DFT results

Within ωB97M(2) with measured sublimation enthalpies, the reaction MoO2F2(g) + 3 SiH4(g) → Mo(s) + SiF2(g) + 2 SiH3OH(g) + 2 H2(g) (remark: the same calculation in ωB97M-V missed its lab check) is found to have an enthalpy of reaction at 298 K of -2.81 eV.
the reaction Ru(cymene)(chd)(g) + 5 HCHO(g) → Ru(s) + 8 C2H2(g) + 5 CO(g) + 8 H2(g) (chd: 1,3-cyclohexadiene, cymene: p-cymene) was studied in ωB97M(2) with measured sublimation enthalpies (remark: the same calculation in ωB97M-V missed its lab check), where its enthalpy of reaction at 298 K equals 18.68 eV.